Simulation summary

Formula	Symmetry	System	Functional	Remark	Result
Ca2SnSiP4	I-4, #82	with the lattice vectors of Cd2SnSiP4	SOGGA11	doubtful	hole mass (harmonic mean over directions) 1.091 m_e
ordered Si0.5Ge0.5	P-6m2, #187	biaxially strained by +1.5% in the (10-10) plane	GLLB-SC	-	mean electron effective mass 0.34 electron masses
CrTi2HfN4	Cmmm, #65	-	r2SCAN+rVV10	doubtful: it includes the strain energy of another functional's geometry	formation energy -1.71 eV per atom
BaLa2Nb2O9	I4/mmm	-	rev-vdW-DF2	-	formation energy -3.32 eV per atom
Cs2KMoBr6	Fm-3m, #225	-	PBEsol+SOC	-	largest spin moment on one atom 2.406 μB; largest orbital moment on one atom, in size 0.024 μB
MgMnSe2	P4/mmm	at 10 GPa	DFT-PBEsol	not the ground state	change in volume -12.23 %
Hf2N2O	C2/m, #12	-	PET-OMat-S+D3(BJ) (machine-learned potential)	-	volume 11.7 Å³ per atom
SnPt4S7Se3	P3m1	-	rev-vdW-DF2	-	volume 19.8 Å³ per atom